* second transition state in the aqueous cleavage of the Si-H bond of Si(GeH3)2(OH)-H (a cluster model of SiGe) by HF2⁻, 3 further explicit waters, etchant at 1 mol/L, associative path; at this point: Si-H breaks and 2 H transfers: ωB97M-V/SMD//B3LYP-D4 Wiberg bond index (WBI) for the Si-H bond to the departing group 0.35, IAO charge on the central Si atom 1.09 e, leaving H atom charge (IAO) -0.32 e